First-principles data

compound	system	method	remark	result
clean Si(111)-2×2 with adatoms	band of the Si-C stretch of CH3 bonded to Si (mixed with the wag of SiH2 bonded to C and Si; one mode per cell) at the reacting site after the step SiH3CH3(g) → SiH2CH3* + H* (at an adatom and the nearest rest atom (bare Si and bare Si)), cell area 1.5 nm²	GGA-PBEsol	not checked against measurements; the product may have lower forms	integrated IR absorption intensity per cell, polarised along the surface normal 8.1 km/mol
α-cristobalite SiO2(101) with 4.9 single silanols per nm²	band of the bend of NH bonded to Hf and N (mixed with the Hf-N stretch of NH bonded to Hf and N; the lower in wavenumber of 2 such; one mode per cell) at the reacting site after the step O-HfCl3* + N2H4 → O-HfCl2(NHNH2)* + HCl (earlier: HfCl4 binds at O-H and loses Cl as HCl), 1.6 nm² cell	rev-vdW-DF2	not checked against measurements; the product may have lower forms; less sure, as it couples to atoms that were held	integrated IR absorption intensity per cell, polarised along the surface normal 1.9 km/mol
β-Si₃N₄(0001) covered with NH₂ (6.0 nm⁻²) and NH (6.0 nm⁻²)	band of the wag of NH2 bonded to two Si (one mode per cell) at the reacting site before the step N-MoF5* + N2H4 → N-MoF4(NHNH2)* + HF (earlier: MoF6 binds at N-H and loses F as HF; one surface proton had also moved), cell area 1.5 nm²	rev-vdW-DF2	not checked against measurements	integrated IR absorption intensity per cell, polarised along the surface normal 10 km/mol
Ge(100)-(2×1), with one H on each dimer atom	band of the antisymmetric deformation of CH3 bonded to Si (6 modes per cell) at the reacting site after the step Ge-H* + SiMe3(NMe2) → Ge-SiMe3* + HNMe2, 1.3 nm² cell	GGA-PBEsol	not checked against measurements; the product may have lower forms	integrated IR absorption intensity per cell, polarised along the surface normal 6.5 km/mol
Si0.5Ge0.5(100), with OH on each dimer's Si and H on its Ge, on alternate sides of the row	band of the bend of OH bonded to Si (mixed with the motion of the slab's own bonds; Si-O stretch of OH bonded to Si; 3 modes per cell), cell area 1.2 nm²	GGA-PBEsol	not checked against measurements; one random arrangement of the alloy; rough, from few k-points	total in-plane IR intensity per cell (both components added) 340 km/mol
amorphous Al₂O₃ slab bearing 7.2 OH per square nanometer of surface	band of the bend of OH bonded to two Al (the 3rd highest in wavenumber of 6 such; one mode per cell), cell area 1.1 nm²	r2SCAN+rVV10	not checked against measurements; one small patch, and a learned potential made the glass	integrated IR absorption intensity per cell, polarised along the surface normal 0.1 km/mol